With r2SCAN+D3(BJ)-ATM, we obtain for the point defect O_Cl (site 1 of 2) in YNa2KCl6 (R3, rhombohedral) (substitution level 1/18) a net spin moment of the cell of 1 μB and a largest spin moment on one atom of 0.886 μB.
With HSE03, we obtain for the point defect Nb_Cr (q = 0) in NbCrCN (R3m, rhombohedral) (28-site supercell) a net spin moment of the cell of 11.28 μB and a largest spin moment on one atom of 2.360 μB.
With revTPSS, we obtain for the point defect V_O (q = 0) (next to 2 Ti) in SnTi2Sr3O9 (P-3m1, trigonal) (30-site supercell) (remark: doubtful) a net spin moment of the cell of 0.480 μB and a largest spin moment on one atom of 0.230 μB.
Calculations on a neutral Sn vacancy in Sn2Ge3SiN8 (Imm2) (28-atom cell) with r2SCAN yield a net spin moment of the cell of 4 μB.
Calculations on the point defect V_O (q = 0) in Pu2O2S (P-3m1, trigonal) (30-site supercell) with r2SCAN yield a net spin moment of the cell of 62 μB and a largest spin moment on one atom of 5.122 μB.
Calculations on the point defect Nb_In in roquesite (InCuS2) (substitution level 1/8) with AM05 yield a net spin moment of the cell of 1.923 μB and a largest spin moment on one atom of 1.326 μB.
With HSE06, we obtain for Ga2MnTa3C2 (P3m1, trigonal) (remark: doubtful) a net spin moment of the cell of 11.67 μB.
With HSE06, we obtain for the point defect V_Te (q = 0) (site 4 of 4) in Pb8Se3Te5 (P-4m2, tetragonal) (32-site supercell) (remark: doubtful) a net spin moment of the cell of 0.250 μB and a largest spin moment on one atom of 0.050 μB.
Calculations on the point defect Ru_Cu in ilmenite-type VCuO3 (R-3, rhombohedral) (substitution level 1/8) with PBEsol yield a net spin moment of the cell of 1 μB and a largest spin moment on one atom of 0.161 μB.
Calculations on a neutral Zn vacancy (site 3 of 3) in Cd4Zn3Te7 (Imm2) (28-atom cell) with PBEsol (remark: doubtful) yield a net spin moment of the cell of 0.283 μB and a largest spin moment on one atom of 0.046 μB.
Calculations on S substituting for O (6-fold site) in Ba3LaRu2O9 (P63/mmc) (1 in 18) with r2SCAN yield a net spin moment of the cell of 6.016 μB and a largest spin moment on one atom of 0.885 μB.
Calculations on the point defect W_U in MnUBa2O6 (Fm-3m, cubic) (substitution level 1/4) with PBEsol+U yield a net spin moment of the cell of 20 μB and a largest spin moment on one atom of 4.110 μB.
With B3PW91, we obtain for the point defect Mn_Hg in SnHgCu2Te4 (I-42m, tetragonal) (substitution level 1/4) a net spin moment of the cell of 3 μB and a largest spin moment on one atom of 4.320 μB.
With HLE17, we obtain for the point defect V_Si (q = 0) in YSiO (R-3m, rhombohedral) (24-site supercell) (remark: doubtful) a net spin moment of the cell of 0.222 μB and a largest spin moment on one atom of 0.016 μB.
With r2SCAN+D3(BJ)-ATM, we obtain for the point defect V_H (q = 0) (site 3 of 3) in NaBH3 (P-1, triclinic) (60-site supercell) a net spin moment of the cell of 1 μB and a largest spin moment on one atom of 0.115 μB.
With rVV10, we obtain for the point defect S_Cl (q = 0) in AlSCl (P2_1/m, monoclinic) (48-site supercell) a net spin moment of the cell of 1 μB and a largest spin moment on one atom of 0.533 μB.
With r2SCAN, we obtain for the point defect V_Mg (q = 0) in Y2MgGeO6 (R-3, rhombohedral) (40-site supercell) a net spin moment of the cell of 2 μB and a largest spin moment on one atom of 0.185 μB.
With WC, we obtain for the point defect Si_N (6-fold site) in Zn3YN3 (P6_3/mmc, hexagonal) (16.7% Si-doped) (remark: doubtful) a net spin moment of the cell of 0.000 μB and a largest spin moment on one atom of 0.000 μB.
Calculations on the point defect Ta_Zn in wurtzite-derived ZnSiN2 (substitution level 1/8) with SCAN+rVV10 (remark: doubtful) yield a net spin moment of the cell of 1 μB and a largest spin moment on one atom of 0.789 μB.
Calculations on Pb substituting for Ta in Ta2VO6 (P42/mnm) (1 in 8) with PBEsol (remark: not the ground state) yield a net spin moment of the cell of 9 μB and a largest spin moment on one atom of 1.910 μB.
With r2SCAN, we obtain for the point defect V_Na (q = 0) (site 1 of 2) in SnMnNa2Se4 (P-4, tetragonal) (32-site supercell) a net spin moment of the cell of 1 μB and a largest spin moment on one atom of 4.444 μB.
Calculations on the point defect V_Co (q = 0) (site 2 of 2) in NiPdCo4Fe6 (P2/m, monoclinic) (24-site supercell) with HSE06 yield a net spin moment of the cell of 53.6 μB and a largest spin moment on one atom of 3.408 μB.
Calculations on the point defect Sn_Al (site 1 of 3) in Al3In5As8 (R3m, rhombohedral) (substitution level 1/9) with r2SCAN+D3(BJ)-ATM (remark: doubtful) yield a net spin moment of the cell of 0.375 μB and a largest spin moment on one atom of 0.058 μB.
With r2SCAN, we obtain for the point defect Bi_Si in La2SiO5 (P2_1/c, monoclinic) (substitution level 1/4) a net spin moment of the cell of 1 μB and a largest spin moment on one atom of 0.402 μB.